Task: estimate the revTPSS result for V4N [Pm-3m] (remark: doubtful: it includes the strain energy of another functional's geometry).
Answer: energy of formation -0.47 eV/atom

Task: estimate the DFT (PBEsol) result for hexagonal LaHg2 [#191] ((0001)-plane biaxial strain: -3%, cell clamped out of plane).
Answer: lowest optical phonon at the zone centre (negative if imaginary) 50.02 cm⁻¹

Task: estimate the SCAN result for rhombohedral YSc3Al3N7 [#160].
Answer: mean electron mass 0.38 m_e

Q: What does Stillinger-Weber (force field) give for an isolated sheet of WSSe (strained -1% along both in-plane axes)?
A: The energy relative to the unstrained cell is 2.909 meV/atom and the mean in-plane stress, positive in tension is -1.602 N/m.

Task: estimate the DFT (PBEsol) result for monoclinic CaBeO4 [#14].
Answer: density 3.373 g/cm³, mean distance to the nearest neighbour 1.663 Å, lattice constant a 4.571 Å, lattice constant b 4.573 Å, lattice constant c 5.336 Å and β of the conventional cell 93.45 °

Task: estimate the MACE-MPA-0 (machine-learned potential) result for InGaN2 [P3m1] (+1.5% biaxial strain in the (0001) plane).
Answer: volume 14.2 Å³/atom

Task: estimate the revPBE result for hexagonal TiMoN2 [#194] ((0001)-plane biaxial strain: +2%, cell clamped out of plane).
Answer: density of states within about 0.2 eV of the Fermi level 0.626 states/eV per atom

Q: What does DFT (PBE) give for NbC2 [P6/mmm]?
A: The volume is 9.1 Å³/atom.

Task: estimate the PBE+D3(BJ) result for TiMo2NbS8 [P3m1] (-1% biaxial strain in the (0001) plane).
Answer: theoretical band gap 0.00 eV

Q: What does DFT-LDA give for orthorhombic In3PAs2 [#44] (remark: doubtful)?
A: The elastic Debye temperature is 249.4 K.

Task: estimate the DFT (PBEsol) result for orthorhombic VMnAl2B2 [#38].
Answer: lattice constant a 2.958 Å, lattice constant b 3.025 Å, lattice constant c 13.80 Å, density 4.881 g/cm³, mean distance to the nearest neighbour 2.043 Å and shortest distance from B to its first shell of neighbours 1.725 Å

Q: What does GFN1-xTB (tight binding) give for trigonal GeSi5 [#156] (+1% uniaxial deformation along [0001])?
A: The hole mass (harmonic mean over directions) is 0.286 m_e, the energy relative to the unstrained cell is 0.934 meV/atom and the uniaxial stress, positive in tension is 1.343 GPa.

Q: What does DFT (PBEsol) give for Ag3As [Pm-3m]?
A: The density of states within about 0.2 eV of the Fermi level is 0.301 states/eV per atom, the shear modulus (Hill average) is 29.36 GPa, the Young's modulus (Hill average) is 81.09 GPa, the elastic constant C11 is 141.2 GPa, the elastic constant C12 is 99.63 GPa and the elastic constant C44 is 36.99 GPa.

Task: estimate the DFT (PBEsol) result for trigonal Cd6S5Se [#164] (remark: doubtful).
Answer: density of states within about 0.4 eV of the Fermi level 0.096 states/eV per atom

Task: estimate the HSE03 result for tetragonal ZrO2.
Answer: theoretical band gap 5.45 eV
Experimentally, ZrO2 (P42/nmc) has a band gap of 5.8 eV (tetragonal).

Q: What does optB86b-vdW give for orthorhombic CoPt2Si6 [#71]?
A: The density of states within about 0.2 eV of the Fermi level is 0.180 states/eV per atom.